Computed values

[HSE] baddeleyite (zirconia), pair made of a carbon substitutional on oxygen and a nitrogen substitutional on oxygen, charge +2, spin 1/2, on the O site with 3 Zr at a mean 2.09 Å and the O site with 3 Zr at a mean 2.09 Å, about C1 symmetry, nucleus: O with 4 Zr at 2.09 to 2.32 Å, 4.09 Å from the atom with the most spin: isotropic ¹⁷O hyperfine coupling a = -7.97 MHz, axial ¹⁷O hyperfine coupling b (A∥ = a + 2b) = -2.66 MHz, quadrupole coupling eQVzz/h of ¹⁷O = 0.74 MHz, field-gradient asymmetry η = 0.52, net spin on the atom (in its Voronoi cell) = 0.019 electrons, net s spin on the atom (in its PAW sphere) = 0.001 electrons
[r2SCAN on HSE06 geometries] α-alumina (space group R-3c, #167), pair made of a fluorine substitutional on oxygen and a zirconium substitutional on aluminum, charge -1, spin 1/2, about C1 symmetry, nucleus: O with 4 Al at 1.88 to 1.98 Å, 3.3 Å from the atom with the most spin (remark: in a test radical the isotropic part was over 25% off the all-electron value): isotropic ¹⁷O hyperfine coupling a = -45.4 MHz, axial ¹⁷O hyperfine coupling b (A∥ = a + 2b) = -5.68 MHz
[PBEsol on HSE06 geometries] ordered Hf0.5Zr0.5O2 (space group Pc, #7), pair made of an aluminum substitutional on zirconium and a vacant oxygen site, polar orthorhombic phase, Hf and Zr in alternate (001) planes, charge 0, spin 1/2, on the O site with 2 Hf and 2 Zr at a mean 2.19 Å, about C1 symmetry, nucleus: O with 2 Hf at 2.11 to 2.19 Å and 2 Zr at 2.19 to 2.36 Å, 4.11 Å from the atom with the most spin: isotropic ¹⁷O hyperfine coupling a = -5.82 MHz, axial ¹⁷O hyperfine coupling b (A∥ = a + 2b) = -2.48 MHz, net spin on the atom (in its Voronoi cell) = 0.047 electrons
[PBEsol on HSE06 geometries] MgO (space group Fm-3m), Ti on Mg's site next to a vacancy of O, charge +1, spin 1/2, about C2v symmetry, nucleus: O with 6 Mg at 2.07 to 2.11 Å, 4.67 Å from the atom with the most spin, mean of 2 alike: isotropic ¹⁷O hyperfine coupling a = 2.35 MHz, axial ¹⁷O hyperfine coupling b (A∥ = a + 2b) = 0.17 MHz, quadrupole coupling eQVzz/h of ¹⁷O = -0.28 MHz, net spin on the atom (in its Voronoi cell) = -0.002 electrons